Crystal & Symmetry & Functional & Remark & ΔHf [eV/atom] \\
\hline
AlCMoTa & P6_3mc & BEEF-vdW & - & -0.36 \\
Ga3Ta2Zn & R-3m & hybrid DFT (HSE06) & doubtful: it includes the strain energy of another functional's geometry & -0.17 \\
Hf3Sn2S5Se5 & P3m1 & r2SCAN+D3(BJ) & - & -1.23 \\
AlGaS3 & R3c & DFT (r2SCAN) & - & -0.93 \\
bismuth oxysulphide & P-3m1 & WC & doubtful: it includes the strain energy of another functional's geometry & -0.99 \\
Al2In2P3Sb & R3m & DFT (LDA) & - & -0.28 \\
MoPtNi2 & I-4m2 & DFT (LDA) & doubtful: it includes the strain energy of another functional's geometry & -0.21 \\
Co3NPt & Pm-3m & DFT (PBEsol) & - & -0.08 \\
S3SbSc & R3c & r2SCAN+D3(BJ)-ATM & doubtful: it includes the strain energy of another functional's geometry & -1.27 \\
RhAsSe & Pca21 & DFT (r2SCAN) & - & -0.68 \\
GaInLi2S4 & I-4 & r2SCAN+D3(BJ)-ATM & - & -1.23 \\
CuPtZr4 & I422 & LAK & doubtful: it includes the strain energy of another functional's geometry & -0.45 \\
Hg3Se2Te & P3m1 & rVV10 & doubtful: it includes the strain energy of another functional's geometry & -0.06 \\
Rb2V2Br3Cl3 & Pm & MACE-MPA-0 (machine-learned potential) & not the ground state & -1.49 \\
YCu4Ag & F-43m & PET-OMat-S (machine-learned potential) & - & -0.22 \\
Ti2MoNi & Fm-3m & DFT (PBEsol) & - & -0.30 \\
MgSbTl & P4/nmm & DFT (PBEsol) & - & -0.23 \\
InMg3Pt2 & P4/mmm & MACE-MPA-0 (machine-learned potential) & - & -0.62 \\
PdPtZn8 & P4/m & MACE-MPA-0 (machine-learned potential) & - & -0.30 \\
NaSbSSe & R3m & DFT (PBEsol) & - & -0.63 \\
NiSi2Zr2 & P4/mbm & DFT (PBEsol) & - & -0.89 \\
Cu2Ir2MoW3 & C222 & vdW-DF-C09 & doubtful: it includes the strain energy of another functional's geometry & 0.12 \\
Al3CoGe2Sc3 & P-62m & SevenNet-l3i5 (machine-learned potential) & - & -0.75 \\
tetragonal LiO2Y & I4_1/amd & hybrid DFT (HSE06) & - & -3.02 \\
AgTlSe2 & R-3m & hybrid DFT (HSE06) & - & -0.14 \\
BaMgO8W2 & I-4m2 & DFT (LDA) & doubtful: it includes the strain energy of another functional's geometry & -2.62 \\
AlBa3FO4 & I4/mcm & DFT (PBEsol) & - & -3.06 \\
Al4NiRh & I422 & optB86b-vdW & - & -0.56 \\
Mo3NbTa & I4mm & MS1 & - & -0.16 \\
TiMoPt2Al4 & Pmmm & PET-OMAD-S (machine-learned potential) & - & -0.62 \\
ILaN2Th & P2_1/m & DFT (PBEsol) & - & -1.77 \\
Ga2InP3 & C2/m & DFT (PBEsol) & - & -0.21 \\